Simulation summary

Sr2MnTaO6 (C2/m)
functional: HSE06
maximum absolute local magnetic moment on Mn (atomic-sphere integration): 3.32 μB

Mg$_8$RuGa$_2$ (No. 12)
functional: r2SCAN
Ga quadrupolar coupling constant C$_Q$ (absolute value): 21.2 MHz
highest Ga NQR frequency: 11.2 MHz

Ti$_5$Mn$_4$Ga (No. 123)
functional: r2SCAN
real part ε$_1$ of the complex permittivity for 633 nm light: 8.4
optical dielectric constant (imaginary part, 633 nm): 26

K2PrBiS4 (P2/m)
functional: r2SCAN+rVV10 shifted to the HSE06 gap
refractive index n (λ → ∞): 2.45
high-frequency dielectric constant: 5.98
optical constant n at 589 nm: 2.63
optical anisotropy Δn in the long-wavelength limit: 0.200
refractive-index anisotropy at 589 nm: 0.278
Abbe number: 9.7